Computed values

formula	space group	functional	remark	bulk modulus K [GPa]	experiment
La3RuIn	Fmmm	PET-OMat-S (machine-learned potential)	-	44	-
niobium disulfide (NbS₂)	Pa3̄	rVV10	-	116	NbS2 (phase not stated): bulk modulus = 57 GPa
Sc2HfIn	P4/mmm	WC	-	81	-
SrCaCu2As2	P-3m1	PET-OMAD-S (machine-learned potential)	-	63	-
AgCrTe₂	R3̄m	DFT-r2SCAN	-	47	-
ordered Ga₀.₄Al₀.₆As₀.₈Sb₀.₂	Imm2	DFT-r2SCAN	-	70	-
In2CS	P-4m2	DFT-PBEsol	-	86	-
Pb₄S₃	R3̄m	PET-OMat-S (machine-learned potential)	-	37	-
AsCoPd	Pnma	DFT (LDA)	-	212	-
KLuTe₄	P4/nbm	PET-OMat-S (machine-learned potential)	-	26	-
Al₅Mo	R32	EAM (force field)	doubtful: it relaxed to a cell whose proportions differ from the given one's by over 8%	72	-
CdIn₄La₄Li₃Mg₄	P4̄3m	DFT-HSE06	-	44	-